First-principles data

r2SCAN on r2SCAN+rVV10 geometries run on β-Si₃N₄(0001) (6.0 NH₂/nm², 6.0 NH/nm²), C atom (in C5H13O2Si; bonded to 2 H and 2 C) of the adsorbed product of the step N-H* + Si(nPr)(OMe)3 → N-Si(nPr)(OMe)2* + MeOH, surface concentration Γ = 0.67 nm⁻² (remark: the product may have lower forms) finished: initial-state Bader charge of C (no core hole) = 0.04 e, Bader charge on C in the core-hole state, including the charge of the hole = -1.07 e, core-hole-induced increase in the adsorbate's Bader electron count (overestimates CT) = 0.08
r2SCAN with HSE06 band edges run on zincblende gallium arsenide, Wᵢ, chemical potentials referenced to the elemental phases (remark: a lower state may be missing; not checked against measurements) finished: ΔH_f (E_F = E_VBM + E_g/2) = 5.01 eV, thermodynamically stable charge state at E_F = E_VBM + E_g/2 = 1 e
B2GP-PLYP-D3(BJ)//ωB97X-D3(BJ) run on dissociative electron attachment to gas-phase TaO(OH)₂ yielding O⁻ and Ta(OH)₂ (remark: not checked against measurements; a ground state's spin is unsure; spin-contaminated) finished: thermodynamic threshold energy at 0 K = 6.60 eV
r²SCAN run on amorphous In-Ga-Zn oxide (In:Ga:Zn = 3:2:1), In atom (bonded to 5 O; to 6 O without the defect; 2.34 Å from the defect) at an O vacancy (charge +2; the missing O was bonded to 3 In and 1 Ga; nearest metals Ga at 2.1 Å, In at 2.3 Å, In at 2.4 Å, In at 2.8 Å and Zn at 2.9 Å) (remark: not checked against measurements; a learned potential made the glass; includes a lasting rearrangement of the glass; without the cell's charged background, about 0.2 eV higher per unit of positive charge; with the core hole its sign may differ) finished: In 1s XPS binding energy shift (initial-state approximation) referenced to the mean of all In sites in the defect-free film = -0.25 eV, change in the atom's initial-state In 1s binding energy on introducing the defect = 0.36 eV
r2SCAN+rVV10 run on amorphous HfO2 with 6.7 OH per nm², reaction O-H* + Hf(NMe2)4 → O-Hf(NMe2)3* + HNMe2 (Hf(NMe2)4 = tetrakis(dimethylamido)hafnium) at a full inhibitor layer of trichloro(propyl)silane (bound by Si(nPr)Cl3 + H* → SiC3H7Cl2* + HCl; 2.5 per nm²), 1.19 nm² cell (remark: not checked against measurements; a higher saddle may lie on the way; a surface atom is drawn up, over an unknown barrier; an unconfirmed saddle; one patch of a glass that a learned potential made) finished: apparent activation energy relative to the separated reactants = 0.99 eV, activation energy E_a referenced to the adsorbed state = 1.89 eV, increase in TS energy caused by the inhibitor, relative to the uninhibited surface, each at its best site = 3.05 eV
optB88-vdW//r2SCAN+rVV10 run on amorphous TiO2 with 4.1 OH per nm², reaction MoCl5 → MoCl4* + Cl* at a full inhibitor layer of butanethiol (bound by BuSH + OH* → C4H9S* + H2O; 2.7 per nm²), 1.46 nm² cell (remark: not checked against measurements; from a constrained structure, not a true saddle; one patch of a glass that a learned potential made) finished: apparent activation energy relative to the separated reactants = -0.59 eV, activation energy E_a referenced to the adsorbed state = 1.08 eV, increase in TS energy caused by the inhibitor, relative to the uninhibited surface, each at its best site = 0.70 eV
HSE06 on r2SCAN geometries run on non-crystalline In–Ga–Zn oxide with [In]:[Ga]:[Zn] = 3:1:1, In atom (bonded to 4 O; 3.21 Å from the defect) at an O vacancy holding two H (charge +2; as one H on metal and a hydroxyl; the missing O was bonded to 3 In and 1 Ga; nearest metals Ga at 1.7 Å, In at 2.3 Å, In at 2.6 Å, In at 2.9 Å and In at 3.3 Å) (remark: such values missed their lab check, which had only other elements; a learned potential made the glass) finished: QCC C_Q for In-115 = 256 MHz
r2SCAN+rVV10 run on Ni_2 cluster on monolayer MoS₂, lowest-energy flat-lying configuration finished: d_min(Ni-Ni) in the cluster = 3.12 Å, shortest distance to a surface S atom = 2.07 Å, net Bader charge of the cluster = 0.77 e, m_s of the cluster (Hirshfeld, net) = 0.0 μ_B, adhesion energy relative to the free cluster frozen in its supported geometry (positive = bound) = 5.68 eV